Relaxed structures from a DFT study of the reaction GeCl4(g) + H* → GeCl3* + HCl(g) (exchange with a surface group; the two bonds swap partners) at a surface Ge atom next to Ge on H-covered Si(001)-2×1

They can include metastable forms, forms that only their symmetry keeps from distorting, and reference structures, such as a clean host or a free molecule. Many lattices were held, and may come from another functional. Learned potentials proposed many of the starting structures, and made any amorphous part.

A slab (4 Cl, 3 Ge, 48 H and 110 Si atoms), relaxed in r2SCAN+rVV10 with the first 64 atoms held:
165
Lattice="15.3748 0 0 0 15.3748 0 0 0 27.5" pbc="T T F"
H 1.922 0.789 6
H 5.766 0.789 6
H 9.609 0.789 6
H 13.453 0.789 6
H 1.922 3.055 6
H 5.766 3.055 6
H 9.609 3.055 6
H 13.453 3.055 6
H 1.922 4.633 6
H 5.766 4.633 6
H 9.609 4.633 6
H 13.453 4.633 6
H 1.922 6.899 6
H 5.766 6.899 6
H 9.609 6.899 6
H 13.453 6.899 6
H 1.922 8.476 6
H 5.766 8.476 6
H 9.609 8.476 6
H 13.453 8.476 6
H 1.922 10.742 6
H 5.766 10.742 6
H 9.609 10.742 6
H 13.453 10.742 6
H 1.922 12.32 6
H 5.766 12.32 6
H 9.609 12.32 6
H 13.453 12.32 6
H 1.922 14.586 6
H 5.766 14.586 6
H 9.609 14.586 6
H 13.453 14.586 6
Si 1.922 1.922 6.968
Si 5.766 1.922 6.968
Si 9.609 1.922 6.968
Si 13.453 1.922 6.968
Si 1.922 5.766 6.968
Si 5.766 5.766 6.968
Si 9.609 5.766 6.968
Si 13.453 5.766 6.968
Si 1.922 9.609 6.968
Si 5.766 9.609 6.968
Si 9.609 9.609 6.968
Si 13.453 9.609 6.968
Si 1.922 13.453 6.968
Si 5.766 13.453 6.968
Si 9.609 13.453 6.968
Si 13.453 13.453 6.968
Si 0 1.922 8.327
Si 3.844 1.922 8.327
Si 7.687 1.922 8.327
Si 11.531 1.922 8.327
Si 0 5.766 8.327
Si 3.844 5.766 8.327
Si 7.687 5.766 8.327
Si 11.531 5.766 8.327
Si 0 9.609 8.327
Si 3.844 9.609 8.327
Si 7.687 9.609 8.327
Si 11.531 9.609 8.327
Si 0 13.453 8.327
Si 3.844 13.453 8.327
Si 7.687 13.453 8.327
Si 11.531 13.453 8.327
Si 3.876 0 9.682
Si 7.654 0 9.682
Si 11.565 0 9.681
Si 15.342 0 9.682
Si 3.877 3.844 9.682
Si 7.654 3.843 9.684
Si 11.562 3.843 9.682
Si 15.345 3.843 9.68
Si 3.877 7.687 9.686
Si 7.656 7.687 9.687
Si 11.561 7.687 9.685
Si 15.343 7.688 9.685
Si 3.878 11.531 9.682
Si 7.655 11.531 9.684
Si 11.563 11.532 9.681
Si 15.346 11.532 9.68
Si 1.922 -0.001 10.954
Si 9.61 0 10.952
Si 1.924 3.844 10.955
Si 9.609 3.844 10.956
Si 1.923 7.687 10.957
Si 9.608 7.687 10.965
Si 1.923 11.531 10.954
Si 9.61 11.53 10.955
Si 5.765 0 11.123
Si 13.454 0 11.12
Si 5.765 3.844 11.124
Si 13.455 3.838 11.115
Si 5.768 7.687 11.13
Si 13.451 7.687 11.123
Si 5.765 11.531 11.124
Si 13.456 11.537 11.114
Si 1.922 1.922 12.267
Si 9.609 1.92 12.267
Si 1.925 5.764 12.271
Si 9.609 5.762 12.277
Si 1.924 9.61 12.27
Si 9.609 9.612 12.277
Si 1.921 13.452 12.268
Si 9.61 13.454 12.265
Si 5.765 1.921 12.523
Si 13.455 1.921 12.52
Si 5.764 5.762 12.53
Si 13.457 5.756 12.512
Si 5.763 9.612 12.53
Si 13.458 9.619 12.511
Si 5.765 13.453 12.522
Si 13.454 13.455 12.519
Si 0.109 1.921 13.759
Si 3.733 1.921 13.76
Si 7.798 1.915 13.759
Si 11.423 1.916 13.758
Si 7.794 5.739 13.768
Si 11.436 5.734 13.752
Si 0.107 5.76 13.755
Si 3.734 5.766 13.772
Si 0.106 9.614 13.754
Si 3.733 9.609 13.77
Si 7.793 9.636 13.768
Si 11.435 9.641 13.751
Si 0.11 13.453 13.76
Si 3.734 13.453 13.76
Si 7.798 13.458 13.758
Si 11.423 13.459 13.756
Si 0.718 0 14.979
Si 3.126 0 14.979
Si 8.407 -0.001 14.979
Si 10.815 0 14.978
Si 0.716 3.843 14.98
Si 3.124 3.84 14.983
Si 8.41 3.825 14.986
Si 10.818 3.829 14.982
Si 0.699 7.687 14.968
Si 3.102 7.688 14.979
Ge 8.399 7.687 15.013
Ge 10.883 7.688 15.007
Si 0.716 11.532 14.979
Si 3.123 11.535 14.981
Si 8.41 11.549 14.986
Si 10.818 11.546 14.981
H 0.185 0 16.373
H 3.66 0 16.373
H 11.351 0 16.37
H 0.18 3.844 16.373
H 3.655 3.828 16.378
H 7.88 3.817 16.381
H 11.356 3.831 16.374
H 0.168 7.686 16.364
H 3.587 7.692 16.386
H 11.433 7.688 16.443
H 0.181 11.529 16.373
H 3.653 11.547 16.376
H 11.356 11.543 16.374
H 7.879 11.56 16.38
H 7.872 15.372 16.372
H 7.898 7.689 16.463
Cl 5.713 5.998 17.643
Cl 5.718 9.495 17.645
Ge 5.994 7.745 18.809
Cl 7.954 7.739 19.606
Cl 4.59 7.742 20.391

A slab (4 Cl, 3 Ge, 48 H and 110 Si atoms), relaxed in r2SCAN+rVV10 with the first 64 atoms held:
165
Lattice="15.3748 0 0 0 15.3748 0 0 0 27.5" pbc="T T F"
H 1.922 0.789 6
H 5.766 0.789 6
H 9.609 0.789 6
H 13.453 0.789 6
H 1.922 3.055 6
H 5.766 3.055 6
H 9.609 3.055 6
H 13.453 3.055 6
H 1.922 4.633 6
H 5.766 4.633 6
H 9.609 4.633 6
H 13.453 4.633 6
H 1.922 6.899 6
H 5.766 6.899 6
H 9.609 6.899 6
H 13.453 6.899 6
H 1.922 8.476 6
H 5.766 8.476 6
H 9.609 8.476 6
H 13.453 8.476 6
H 1.922 10.742 6
H 5.766 10.742 6
H 9.609 10.742 6
H 13.453 10.742 6
H 1.922 12.32 6
H 5.766 12.32 6
H 9.609 12.32 6
H 13.453 12.32 6
H 1.922 14.586 6
H 5.766 14.586 6
H 9.609 14.586 6
H 13.453 14.586 6
Si 1.922 1.922 6.968
Si 5.766 1.922 6.968
Si 9.609 1.922 6.968
Si 13.453 1.922 6.968
Si 1.922 5.766 6.968
Si 5.766 5.766 6.968
Si 9.609 5.766 6.968
Si 13.453 5.766 6.968
Si 1.922 9.609 6.968
Si 5.766 9.609 6.968
Si 9.609 9.609 6.968
Si 13.453 9.609 6.968
Si 1.922 13.453 6.968
Si 5.766 13.453 6.968
Si 9.609 13.453 6.968
Si 13.453 13.453 6.968
Si 0 1.922 8.327
Si 3.844 1.922 8.327
Si 7.687 1.922 8.327
Si 11.531 1.922 8.327
Si 0 5.766 8.327
Si 3.844 5.766 8.327
Si 7.687 5.766 8.327
Si 11.531 5.766 8.327
Si 0 9.609 8.327
Si 3.844 9.609 8.327
Si 7.687 9.609 8.327
Si 11.531 9.609 8.327
Si 0 13.453 8.327
Si 3.844 13.453 8.327
Si 7.687 13.453 8.327
Si 11.531 13.453 8.327
Si 3.876 0 9.682
Si 7.654 0 9.681
Si 11.565 0 9.681
Si 15.343 0 9.682
Si 3.876 3.843 9.681
Si 7.656 3.844 9.683
Si 11.564 3.843 9.682
Si 15.343 3.843 9.682
Si 3.877 7.687 9.684
Si 7.657 7.687 9.686
Si 11.562 7.687 9.686
Si 15.341 7.687 9.684
Si 3.875 11.532 9.681
Si 7.655 11.531 9.682
Si 11.564 11.531 9.682
Si 15.343 11.532 9.682
Si 1.922 0 10.955
Si 9.609 0 10.951
Si 1.922 3.844 10.955
Si 9.611 3.846 10.956
Si 1.922 7.687 10.956
Si 9.609 7.687 10.964
Si 1.922 11.531 10.955
Si 9.61 11.532 10.954
Si 5.764 0 11.122
Si 13.454 0 11.122
Si 5.764 3.841 11.119
Si 13.454 3.843 11.121
Si 5.767 7.687 11.125
Si 13.45 7.687 11.127
Si 5.763 11.534 11.119
Si 13.454 11.533 11.12
Si 1.922 1.922 12.269
Si 9.609 1.92 12.264
Si 1.922 5.765 12.269
Si 9.612 5.763 12.279
Si 1.922 9.609 12.269
Si 9.61 9.614 12.274
Si 1.922 13.453 12.269
Si 9.609 13.455 12.267
Si 5.765 1.921 12.521
Si 13.454 1.921 12.522
Si 5.763 5.76 12.52
Si 13.454 5.762 12.525
Si 5.761 9.615 12.519
Si 13.455 9.614 12.523
Si 5.765 13.454 12.522
Si 13.453 13.454 12.523
Si 0.11 1.922 13.762
Si 3.734 1.922 13.762
Si 7.798 1.916 13.755
Si 11.42 1.916 13.757
Si 7.79 5.735 13.757
Si 11.426 5.743 13.77
Si 0.111 5.765 13.763
Si 3.734 5.764 13.762
Si 0.11 9.61 13.763
Si 3.734 9.61 13.763
Si 7.789 9.639 13.754
Si 11.426 9.637 13.76
Si 0.11 13.453 13.762
Si 3.734 13.453 13.762
Si 7.797 13.459 13.759
Si 11.421 13.459 13.76
Si 0.718 0 14.98
Si 3.126 0 14.98
Si 8.405 0.001 14.977
Si 10.811 0.001 14.979
Si 0.719 3.843 14.981
Si 3.126 3.843 14.981
Si 8.401 3.826 14.985
Si 10.811 3.826 14.984
Si 0.719 7.687 14.98
Si 3.128 7.687 14.98
Ge 8.359 7.688 15.008
Ge 10.85 7.694 15.031
Si 0.718 11.532 14.98
Si 3.126 11.532 14.981
Si 8.404 11.546 14.985
Si 10.812 11.546 14.985
H 0.184 0 16.374
H 3.659 0 16.374
H 7.868 0.004 16.37
H 11.347 0.003 16.372
H 0.184 3.842 16.374
H 3.662 3.845 16.375
H 7.852 3.817 16.372
H 11.357 3.813 16.373
H 0.186 7.687 16.374
H 3.663 7.687 16.374
H 7.767 7.693 16.423
H 0.184 11.532 16.374
H 3.66 11.532 16.374
H 7.866 11.545 16.377
H 11.347 11.545 16.378
H 11.417 7.711 16.459
Cl 9.811 5.63 18.316
Cl 6.504 6.504 18.838
Cl 8.982 8.933 18.95
Ge 8.508 6.915 19.381
Cl 8.743 6.578 21.457

A slab (3 Cl, 3 Ge, 47 H and 110 Si atoms), relaxed in r2SCAN+rVV10 with the first 64 atoms held:
163
Lattice="15.3748 0 0 0 15.3748 0 0 0 27.5" pbc="T T F"
H 1.922 0.789 6
H 5.766 0.789 6
H 9.609 0.789 6
H 13.453 0.789 6
H 1.922 3.055 6
H 5.766 3.055 6
H 9.609 3.055 6
H 13.453 3.055 6
H 1.922 4.633 6
H 5.766 4.633 6
H 9.609 4.633 6
H 13.453 4.633 6
H 1.922 6.899 6
H 5.766 6.899 6
H 9.609 6.899 6
H 13.453 6.899 6
H 1.922 8.476 6
H 5.766 8.476 6
H 9.609 8.476 6
H 13.453 8.476 6
H 1.922 10.742 6
H 5.766 10.742 6
H 9.609 10.742 6
H 13.453 10.742 6
H 1.922 12.32 6
H 5.766 12.32 6
H 9.609 12.32 6
H 13.453 12.32 6
H 1.922 14.586 6
H 5.766 14.586 6
H 9.609 14.586 6
H 13.453 14.586 6
Si 1.922 1.922 6.968
Si 5.766 1.922 6.968
Si 9.609 1.922 6.968
Si 13.453 1.922 6.968
Si 1.922 5.766 6.968
Si 5.766 5.766 6.968
Si 9.609 5.766 6.968
Si 13.453 5.766 6.968
Si 1.922 9.609 6.968
Si 5.766 9.609 6.968
Si 9.609 9.609 6.968
Si 13.453 9.609 6.968
Si 1.922 13.453 6.968
Si 5.766 13.453 6.968
Si 9.609 13.453 6.968
Si 13.453 13.453 6.968
Si 0 1.922 8.327
Si 3.844 1.922 8.327
Si 7.687 1.922 8.327
Si 11.531 1.922 8.327
Si 0 5.766 8.327
Si 3.844 5.766 8.327
Si 7.687 5.766 8.327
Si 11.531 5.766 8.327
Si 0 9.609 8.327
Si 3.844 9.609 8.327
Si 7.687 9.609 8.327
Si 11.531 9.609 8.327
Si 0 13.453 8.327
Si 3.844 13.453 8.327
Si 7.687 13.453 8.327
Si 11.531 13.453 8.327
Si 3.877 0 9.682
Si 7.653 0 9.682
Si 11.566 0 9.68
Si 15.345 0 9.681
Si 3.874 3.843 9.681
Si 7.654 3.844 9.684
Si 11.565 3.843 9.68
Si 15.345 3.843 9.682
Si 3.876 7.687 9.686
Si 7.654 7.687 9.687
Si 11.562 7.688 9.686
Si 15.343 7.687 9.685
Si 3.874 11.532 9.68
Si 7.653 11.53 9.684
Si 11.564 11.531 9.681
Si 15.344 11.532 9.681
Si 9.611 0 10.948
Si 1.923 0 10.955
Si 1.923 3.845 10.957
Si 9.611 3.84 10.953
Si 1.923 7.687 10.96
Si 9.608 7.686 10.963
Si 1.922 11.531 10.956
Si 9.61 11.532 10.954
Si 5.764 0.001 11.123
Si 13.456 -0.001 11.119
Si 5.761 3.841 11.121
Si 13.455 3.84 11.118
Si 5.766 7.686 11.13
Si 13.451 7.688 11.124
Si 5.761 11.534 11.121
Si 13.454 11.535 11.118
Si 1.924 1.922 12.268
Si 9.612 1.918 12.264
Si 1.926 5.765 12.275
Si 9.614 5.759 12.273
Si 1.923 9.611 12.273
Si 9.609 9.612 12.276
Si 1.923 13.453 12.269
Si 9.612 13.456 12.264
Si 5.763 1.922 12.526
Si 13.458 1.919 12.519
Si 5.748 5.759 12.526
Si 13.459 5.759 12.517
Si 5.745 9.615 12.525
Si 13.457 9.616 12.518
Si 5.762 13.454 12.524
Si 13.457 13.455 12.52
Si 7.784 5.704 13.745
Si 7.778 9.667 13.749
Si 0.111 1.921 13.76
Si 3.732 1.923 13.766
Si 7.801 1.914 13.755
Si 11.427 1.911 13.753
Si 11.433 5.73 13.758
Si 0.108 5.762 13.76
Si 3.728 5.768 13.785
Si 0.106 9.614 13.759
Si 3.725 9.609 13.781
Si 11.43 9.643 13.76
Si 0.111 13.454 13.761
Si 3.732 13.452 13.765
Si 7.799 13.463 13.752
Si 11.425 13.461 13.755
Ge 8.395 7.684 14.934
Si 0.718 0 14.98
Si 3.126 0 14.981
Si 8.408 0 14.978
Si 10.815 -0.001 14.978
Si 0.715 3.842 14.981
Si 3.123 3.84 14.992
Si 8.419 3.815 14.993
Si 10.823 3.82 14.982
Si 0.702 7.688 14.973
Si 3.105 7.69 14.997
Ge 10.89 7.686 15.029
Si 0.715 11.533 14.982
Si 3.123 11.535 14.991
Si 8.413 11.561 14.989
Si 10.817 11.551 14.984
H 0.181 0 16.372
H 3.659 -0.001 16.375
H 11.354 0.001 16.369
H 0.173 3.84 16.372
H 3.649 3.829 16.388
H 7.897 3.803 16.386
H 11.366 3.822 16.372
H 0.16 7.688 16.364
H 3.594 7.696 16.4
H 0.173 11.534 16.372
H 3.651 11.545 16.386
H 11.351 11.543 16.377
H 7.885 11.575 16.381
H 7.87 15.372 16.37
H 11.381 7.687 16.483
Ge 7.285 7.631 17.096
Cl 5.934 5.943 17.254
Cl 6.017 9.361 17.406
Cl 8.579 7.513 18.812

A slab (4 Cl, 3 Ge, 48 H and 110 Si atoms), relaxed in r2SCAN+rVV10 with the first 64 atoms held:
165
Lattice="15.3748 0 0 0 15.3748 0 0 0 27.5" pbc="T T F"
H 1.922 0.789 6
H 5.766 0.789 6
H 9.609 0.789 6
H 13.453 0.789 6
H 1.922 3.055 6
H 5.766 3.055 6
H 9.609 3.055 6
H 13.453 3.055 6
H 1.922 4.633 6
H 5.766 4.633 6
H 9.609 4.633 6
H 13.453 4.633 6
H 1.922 6.899 6
H 5.766 6.899 6
H 9.609 6.899 6
H 13.453 6.899 6
H 1.922 8.476 6
H 5.766 8.476 6
H 9.609 8.476 6
H 13.453 8.476 6
H 1.922 10.742 6
H 5.766 10.742 6
H 9.609 10.742 6
H 13.453 10.742 6
H 1.922 12.32 6
H 5.766 12.32 6
H 9.609 12.32 6
H 13.453 12.32 6
H 1.922 14.586 6
H 5.766 14.586 6
H 9.609 14.586 6
H 13.453 14.586 6
Si 1.922 1.922 6.968
Si 5.766 1.922 6.968
Si 9.609 1.922 6.968
Si 13.453 1.922 6.968
Si 1.922 5.766 6.968
Si 5.766 5.766 6.968
Si 9.609 5.766 6.968
Si 13.453 5.766 6.968
Si 1.922 9.609 6.968
Si 5.766 9.609 6.968
Si 9.609 9.609 6.968
Si 13.453 9.609 6.968
Si 1.922 13.453 6.968
Si 5.766 13.453 6.968
Si 9.609 13.453 6.968
Si 13.453 13.453 6.968
Si 0 1.922 8.327
Si 3.844 1.922 8.327
Si 7.687 1.922 8.327
Si 11.531 1.922 8.327
Si 0 5.766 8.327
Si 3.844 5.766 8.327
Si 7.687 5.766 8.327
Si 11.531 5.766 8.327
Si 0 9.609 8.327
Si 3.844 9.609 8.327
Si 7.687 9.609 8.327
Si 11.531 9.609 8.327
Si 0 13.453 8.327
Si 3.844 13.453 8.327
Si 7.687 13.453 8.327
Si 11.531 13.453 8.327
Si 3.876 0 9.682
Si 7.654 0 9.682
Si 11.564 0 9.681
Si 15.342 0 9.681
Si 3.877 3.844 9.682
Si 7.654 3.844 9.684
Si 11.562 3.843 9.681
Si 15.345 3.842 9.679
Si 3.879 7.687 9.686
Si 7.656 7.687 9.688
Si 11.56 7.687 9.686
Si 15.343 7.687 9.684
Si 3.878 11.531 9.682
Si 7.655 11.531 9.684
Si 11.562 11.532 9.681
Si 15.345 11.532 9.679
Si 1.921 0 10.953
Si 9.609 0 10.951
Si 1.923 3.843 10.954
Si 9.608 3.845 10.957
Si 1.923 7.687 10.957
Si 9.608 7.687 10.967
Si 1.923 11.532 10.953
Si 9.609 11.53 10.956
Si 5.765 0 11.122
Si 13.453 0 11.12
Si 5.765 3.844 11.125
Si 13.455 3.837 11.113
Si 5.768 7.687 11.132
Si 13.451 7.687 11.122
Si 5.765 11.53 11.125
Si 13.455 11.537 11.113
Si 1.921 1.921 12.266
Si 9.609 1.92 12.266
Si 1.924 5.763 12.27
Si 9.607 5.762 12.28
Si 1.923 9.612 12.269
Si 9.607 9.613 12.28
Si 1.921 13.453 12.266
Si 9.61 13.455 12.265
Si 5.765 1.921 12.524
Si 13.453 1.92 12.52
Si 5.765 5.763 12.533
Si 13.456 5.755 12.51
Si 5.764 9.612 12.533
Si 13.456 9.62 12.51
Si 5.765 13.453 12.523
Si 13.453 13.455 12.519
Si 0.109 1.921 13.759
Si 3.732 1.921 13.76
Si 7.798 1.915 13.759
Si 11.422 1.915 13.757
Si 7.794 5.741 13.774
Si 11.436 5.732 13.751
Si 0.104 5.759 13.754
Si 3.732 5.763 13.772
Si 0.104 9.615 13.753
Si 3.731 9.612 13.77
Si 7.794 9.633 13.774
Si 11.435 9.641 13.751
Si 0.109 13.454 13.758
Si 3.732 13.454 13.76
Si 7.798 13.459 13.758
Si 11.422 13.459 13.756
Si 0.717 0 14.978
Si 3.124 0 14.978
Si 8.407 -0.001 14.979
Si 10.814 -0.001 14.978
Si 0.713 3.842 14.978
Si 3.12 3.838 14.983
Si 8.41 3.824 14.987
Si 10.818 3.828 14.982
Si 0.694 7.687 14.964
Si 3.094 7.688 14.968
Ge 8.402 7.687 15.026
Ge 10.886 7.687 15.005
Si 0.713 11.532 14.978
Si 3.119 11.536 14.983
Si 10.818 11.546 14.982
Si 8.41 11.55 14.986
H 0.182 -0.001 16.371
H 3.658 0 16.372
H 11.351 0 16.37
H 0.176 3.842 16.371
H 3.647 3.824 16.379
H 7.88 3.812 16.382
H 11.357 3.829 16.374
H 0.169 7.687 16.362
H 3.57 7.691 16.378
H 11.444 7.687 16.438
H 0.176 11.532 16.37
H 11.357 11.545 16.374
H 3.646 11.551 16.379
H 7.879 11.563 16.381
H 7.871 15.373 16.372
H 7.918 7.688 16.479
Cl 5.742 5.948 17.557
Cl 5.742 9.448 17.567
Ge 5.464 7.695 18.727
Cl 3.508 7.692 19.533
Cl 6.879 7.689 20.301

A slab (4 Cl, 3 Ge, 48 H and 110 Si atoms), relaxed in r2SCAN+rVV10 with the first 64 atoms held:
165
Lattice="15.3748 0 0 0 15.3748 0 0 0 27.5" pbc="T T F"
H 1.922 0.789 6
H 5.766 0.789 6
H 9.609 0.789 6
H 13.453 0.789 6
H 1.922 3.055 6
H 5.766 3.055 6
H 9.609 3.055 6
H 13.453 3.055 6
H 1.922 4.633 6
H 5.766 4.633 6
H 9.609 4.633 6
H 13.453 4.633 6
H 1.922 6.899 6
H 5.766 6.899 6
H 9.609 6.899 6
H 13.453 6.899 6
H 1.922 8.476 6
H 5.766 8.476 6
H 9.609 8.476 6
H 13.453 8.476 6
H 1.922 10.742 6
H 5.766 10.742 6
H 9.609 10.742 6
H 13.453 10.742 6
H 1.922 12.32 6
H 5.766 12.32 6
H 9.609 12.32 6
H 13.453 12.32 6
H 1.922 14.586 6
H 5.766 14.586 6
H 9.609 14.586 6
H 13.453 14.586 6
Si 1.922 1.922 6.968
Si 5.766 1.922 6.968
Si 9.609 1.922 6.968
Si 13.453 1.922 6.968
Si 1.922 5.766 6.968
Si 5.766 5.766 6.968
Si 9.609 5.766 6.968
Si 13.453 5.766 6.968
Si 1.922 9.609 6.968
Si 5.766 9.609 6.968
Si 9.609 9.609 6.968
Si 13.453 9.609 6.968
Si 1.922 13.453 6.968
Si 5.766 13.453 6.968
Si 9.609 13.453 6.968
Si 13.453 13.453 6.968
Si 0 1.922 8.327
Si 3.844 1.922 8.327
Si 7.687 1.922 8.327
Si 11.531 1.922 8.327
Si 0 5.766 8.327
Si 3.844 5.766 8.327
Si 7.687 5.766 8.327
Si 11.531 5.766 8.327
Si 0 9.609 8.327
Si 3.844 9.609 8.327
Si 7.687 9.609 8.327
Si 11.531 9.609 8.327
Si 0 13.453 8.327
Si 3.844 13.453 8.327
Si 7.687 13.453 8.327
Si 11.531 13.453 8.327
Si 3.876 0 9.682
Si 7.654 0 9.682
Si 11.565 0 9.681
Si 15.342 0 9.682
Si 3.875 3.843 9.681
Si 7.655 3.843 9.682
Si 11.564 3.843 9.682
Si 15.343 3.843 9.682
Si 3.877 7.687 9.684
Si 7.656 7.688 9.685
Si 11.562 7.687 9.686
Si 15.34 7.688 9.685
Si 3.875 11.532 9.681
Si 7.656 11.531 9.683
Si 11.564 11.531 9.682
Si 15.343 11.531 9.682
Si 1.922 0 10.954
Si 9.61 0.001 10.952
Si 1.922 3.844 10.955
Si 9.61 3.844 10.955
Si 1.922 7.687 10.955
Si 9.609 7.688 10.963
Si 1.922 11.531 10.955
Si 9.61 11.531 10.955
Si 5.765 0 11.121
Si 13.453 0 11.122
Si 5.763 3.841 11.118
Si 13.454 3.842 11.121
Si 5.767 7.687 11.125
Si 13.45 7.687 11.127
Si 5.763 11.534 11.119
Si 13.454 11.532 11.121
Si 1.922 1.922 12.268
Si 9.61 1.921 12.267
Si 1.921 5.766 12.269
Si 9.609 5.762 12.274
Si 1.921 9.609 12.269
Si 9.609 9.613 12.276
Si 1.922 13.453 12.267
Si 9.61 13.455 12.266
Si 5.765 1.921 12.522
Si 13.453 1.921 12.524
Si 5.761 5.759 12.52
Si 13.453 5.761 12.524
Si 5.761 9.615 12.52
Si 13.453 9.613 12.525
Si 5.765 13.454 12.521
Si 13.453 13.453 12.523
Si 0.11 1.921 13.761
Si 3.734 1.921 13.761
Si 7.797 1.916 13.758
Si 11.421 1.917 13.761
Si 7.789 5.736 13.755
Si 11.424 5.741 13.762
Si 0.11 5.765 13.763
Si 3.733 5.764 13.762
Si 0.11 9.61 13.763
Si 3.733 9.61 13.763
Si 7.788 9.639 13.756
Si 11.424 9.633 13.765
Si 0.11 13.453 13.761
Si 3.734 13.454 13.76
Si 7.797 13.46 13.755
Si 11.421 13.458 13.761
Si 0.719 0 14.979
Si 3.126 0 14.979
Si 8.405 -0.001 14.978
Si 10.812 0 14.98
Si 0.719 3.843 14.98
Si 3.126 3.843 14.98
Si 8.403 3.829 14.984
Si 10.811 3.83 14.985
Si 0.719 7.687 14.981
Si 3.128 7.687 14.98
Ge 8.355 7.687 15.011
Ge 10.848 7.686 15.03
Si 0.718 11.532 14.979
Si 3.125 11.533 14.98
Si 8.401 11.549 14.983
Si 10.81 11.545 14.986
H 0.185 -0.001 16.373
H 3.661 -0.001 16.372
H 11.347 0 16.374
H 0.184 3.842 16.374
H 3.661 3.842 16.373
H 7.864 3.825 16.376
H 11.346 3.833 16.38
H 0.186 7.687 16.375
H 3.662 7.686 16.375
H 7.754 7.683 16.424
H 0.184 11.533 16.373
H 3.658 11.538 16.374
H 11.346 11.547 16.38
H 7.854 11.56 16.37
H 7.867 15.372 16.371
H 11.426 7.683 16.453
Cl 9.505 9.53 18.423
Cl 9.499 6.062 18.586
Cl 6.586 7.829 19.201
Ge 8.693 7.84 19.41
Cl 9.185 7.936 21.465
